DD-PBE0 run on interstitial O in amorphous In-Ga oxide (In:Ga = 1:5), at a site where it rests at charge 0 as a peroxide ion, with O bonded to Ga at 1.97 Å, Ga at 2.01 Å, and O bonded to Ga at 1.95 Å, In at 2.23 Å, Fermi level at the conduction band minimum, against ½O2 (remark: a learned potential made the glass; not checked against measurements, and a related check on crystals missed; one site in one model) finished: E_f (q = -2) = -2.48 eV
r²SCAN+rVV10 on r²SCAN geometries run on an extra Sc atom in amorphous Si2N2O, mean over cells' lowest sites (remark: not checked against measurements; a learned potential made the glass; the guest binds to a flaw of the glass in some cells) finished: (+3/+1) CTL above the VBM = 0.52 eV
PBEsol on r²SCAN+rVV10 geometries run on metal-ferroelectric-metal stack of (001)-oriented Pca2_1 Hf0.5Zr0.5O2 and Si-terminated CoSi2(001) at zero bias, 8 cation planes thick, ordered alloy, fluorite-type CoSi2 strained to fit the film, abrupt single-domain model, polarization counted from cubic fluorite, with 1/2 O added for each outermost cation at its top interface, polarized toward the top interface (remark: not checked against measurements; the electrode is strained by up to 5.1%) finished: out-of-plane electric field E_film (negative if opposed to the polarization P) = -1.9 MV/cm
r²SCAN run on VN (space group #187), vacancy-mediated migration of Rh, replacing vanadium, with a vanadium-site vacancy as its partner (remark: not checked against measurements; activation energies built on it missed their lab check) finished: in-plane migration barrier, (001) plane = 2.81 eV, upper limit on the migration energy for diffusion in all three dimensions = 2.83 eV, maximum saddle-point energy of the dopant-moving jumps, with the lowest dopant–vacancy pair as zero = 2.81 eV